* orthorhombic Al3Zn8Sr3 (Immm, no. 71): r²SCAN interband ε2 (0.5 eV) 84, interband ε2 (0.75 eV) 65, interband ε2 (1 eV) 62, interband ε2 (1.25 eV) 36, interband ε2 (1.5 eV) 32, interband ε2 (2 eV) 22
* monoclinic Ba2K2O3 (C2/m, no. 12): r2SCAN+rVV10 electron mass (at 26° from [101]) 0.37 m_e, electron mass (along b) 0.77 m_e, electron mass (at 10° from [10−1]) 0.80 m_e